Simulation summary

Ga2AsBi [P3m1] by PBE → volume 28.5 A^3/atom
MoWC2 [P3m1] by PBEsol → enthalpy of formation 0.45 eV atom⁻¹